DFT results

## Zr7Co3 in P63mc
r2SCAN results
shear modulus: 33 GPa
Young's modulus (Y): 90 GPa

## Ca8HfTi7O24 in I4/m
HSE06 results
formation energy per atom: -3.27 eV/atom

## PuNbO4 in C2/c, #15
HSE06 results
theoretical band gap: 2.88 eV

## K2MgGeTe4 in I-42m, #121, (110) face
r²SCAN+rVV10 results
remark: about 2.2 eV more on a face of like energy
electron affinity (semilocal DFT): 2.67 eV
semilocal ionization energy: 3.47 eV